Calculated properties

gas-phase protolysis Ir(MeCp)(chd) + HCOOH → Ir(HCOO)(chd) + MeCpH, MeCpH: 1-methylcyclopentadiene, chd: 1,3-cyclohexadiene by ωB97X-D3(BJ) → ΔS of reaction at 1 bar and 298 K 19.5 J/(mol K), ΔZPE of reaction -3.2 kJ/mol
the gas-phase protolysis Ru(CH3)Cp(CO)2 + HI → RuCpI(CO)2 + CH4 by ωB97X-D3(BJ) → ΔS of reaction at 1 bar and 298 K -6.8 J/(mol K), ΔZPE of reaction 8.7 kJ/mol
protonolysis reaction MoF6 + (CH3)3CNH2 → Mo((CH3)3CNH)F5 + HF in the gas phase by ωB97X-D3(BJ) → ΔS of reaction at 1 bar and 298 K -17.1 J/(mol K), ΔZPE of reaction -7.1 kJ/mol
gas-phase ligand exchange Ir(acac)(CO)2 + Zn(C2H5)2 → Ir(C2H5)(CO)2 + Zn(C2H5)(acac), acac: acetylacetonate by ωB97X-D3(BJ) → ΔS of reaction at 1 bar and 298 K 7.5 J/(mol K), ΔZPE of reaction -4.2 kJ/mol
the gas-phase ligand exchange Co(CH2CHCH2)(CO)3 + SiH2Cl2 → CoH(CO)3 + SiHCl2CH2CHCH2 by ωB97X-D3(BJ) → ΔS of reaction at 1 bar and 298 K 35.5 J/(mol K), ΔZPE of reaction -6.9 kJ/mol
gas-phase formation of RuH(O)F3 and AlH2F from RuOF4 and AlH3 via ligand exchange by ωB97X-D3(BJ) (remark: a species has a lower, rearranged form) → ΔS of reaction at 1 bar and 298 K 29.3 J/(mol K), ΔZPE of reaction 6.4 kJ/mol
the gas-phase oxidative addition WCp2 + NH3 → WH(NH2)Cp2 by ωB97X-D3(BJ) → ΔS of reaction at 1 bar and 298 K -169.1 J/(mol K), ΔZPE of reaction 8.7 kJ/mol
the gas-phase silylation GeH4 + SiH4 → GeH3SiH3 + H2 by ωB97X-D3(BJ) → ΔS of reaction at 1 bar and 298 K -0.1 J/(mol K), ΔZPE of reaction -8.6 kJ/mol
gas-phase oxidative addition Rh(C2H4)Cp + SiH2Cl2 → RhH(SiHCl2)(C2H4)Cp by ωB97X-D3(BJ) → ΔS of reaction at 1 bar and 298 K -177.9 J/(mol K), ΔZPE of reaction 9.2 kJ/mol
abstraction GaF3(g) + CH3(g) → GaF2(g) + CH3F(g) by ωB97X-D3(BJ) → ΔS of reaction at 1 bar and 298 K 13.8 J/(mol K), ΔZPE of reaction 18.2 kJ/mol
vapor-phase conversion of CuCl into Cu(C2H5)ClI via CH3CH2I oxidative addition by ωB97X-D3(BJ) (remark: a species has a lower, rearranged form; a species is a high-lying triplet, not what would really form) → ΔS of reaction at 1 bar and 298 K -100.7 J/(mol K), ΔZPE of reaction -7.8 kJ/mol
gas-phase reaction Si(CH3)2(N(CH3)2)2 + Si(OH)(OSiH3)3 → Si(OH)(CH3)2(N(CH3)2) + Si(OSiH3)3(N(CH3)2), second reactant: a molecular model of a lone silanol; surface modeled: silica by ωB97X-D3(BJ) → ΔS of reaction at 1 bar and 298 K 0.1 J/(mol K), ΔZPE of reaction 1.2 kJ/mol
gas-phase formation of PtHF5 and BH2F from PtF6 and BH3 via ligand exchange by ωB97X-D3(BJ) (remark: a species has a lower, rearranged form) → ΔS of reaction at 1 bar and 298 K 54.6 J/(mol K), ΔZPE of reaction 2.7 kJ/mol
the gas-phase ligand exchange TiCl4 + BH3 → TiHCl3 + BH2Cl by ωB97X-D3(BJ) → ΔS of reaction at 1 bar and 298 K 30.8 J/(mol K), ΔZPE of reaction -0.4 kJ/mol
gas-phase conversion of SnCl4 to Sn(SiCl3)Cl3 via silylation by SiHCl3 with release of HCl by ωB97X-D3(BJ) → ΔS of reaction at 1 bar and 298 K -7.4 J/(mol K), ΔZPE of reaction -6.4 kJ/mol
gas-phase conversion of IrH(CO)4 to Ir(SiH3)(CO)4 via silylation by SiH4 with release of H2 by ωB97X-D3(BJ) → ΔS of reaction at 1 bar and 298 K -20.5 J/(mol K), ΔZPE of reaction -10.0 kJ/mol
gas-phase reaction Hf(CH3)2Cp2 + SiH(NH2)3 → HfH(CH3)Cp2 + Si(CH3)(NH2)3, second reactant: a molecular model of a hydride on nitride; surface modeled: silicon nitride by ωB97X-D3(BJ) → ΔS of reaction at 1 bar and 298 K 11.4 J/(mol K), ΔZPE of reaction -1.7 kJ/mol
gas-phase ligand exchange GeCl4 + Al(N(CH3)2)3 → GeCl3N(CH3)2 + Al(N(CH3)2)2Cl by ωB97X-D3(BJ) → ΔS of reaction at 1 bar and 298 K 32.5 J/(mol K), ΔZPE of reaction 1.9 kJ/mol
gas-phase reaction HN(CH3)2 + Si(O)(OSiH3)3 → CH3NHCH2 + Si(OH)(OSiH3)3, second reactant: a molecular model of a non-bridging oxygen, which is an Si-O radical; surface modeled: silica by ωB97X-D3(BJ) → ΔS of reaction at 1 bar and 298 K 2.3 J/(mol K), ΔZPE of reaction -5.4 kJ/mol
protonolysis reaction TaF5 + (CH3)2NNH2 → Ta(CH3N(CH3)NH)F4 + HF in the gas phase by ωB97X-D3(BJ) → ΔS of reaction at 1 bar and 298 K -18.6 J/(mol K), ΔZPE of reaction -9.3 kJ/mol
the gas-phase silylation RuF5 + SiH4 → Ru(SiH3)F4 + HF by ωB97X-D3(BJ) (remark: spin-contaminated; a species has a lower, rearranged form; a species is a high-lying doublet, not what would really form) → ΔS of reaction at 1 bar and 298 K 21.5 J/(mol K), ΔZPE of reaction 1.7 kJ/mol
gas-phase reaction MoH2Cp2 + SiF(OSiH3)3 → MoHCp2F + SiH(OSiH3)3, second reactant: a molecular model of a fluoride; surface modeled: silica by ωB97X-D3(BJ) → ΔS of reaction at 1 bar and 298 K 3.2 J/(mol K), ΔZPE of reaction 1.3 kJ/mol
gas-phase reaction Mo(cyclo[CH2CHCHCHCHCHCH])(CO)2 + cyclo[NHSiH2NHSiH2] → MoH(cyclo[CH2CHCHCHCHCHCH])(cyclo[NSiH2NHSiH2])(CO)2, second reactant: a molecular model of a silazane ring of two Si; surface modeled: silicon nitride by ωB97X-D3(BJ) (remark: a structure keeps a stray imaginary mode) → ΔS of reaction at 1 bar and 298 K -169.2 J/(mol K), ΔZPE of reaction -2.9 kJ/mol
abstraction RuCl4(g) + H(g) → RuCl3(g) + HCl(g) by ωB97X-D3(BJ) (remark: a ground state's spin is unsure) → ΔS of reaction at 1 bar and 298 K 63.2 J/(mol K), ΔZPE of reaction 13.6 kJ/mol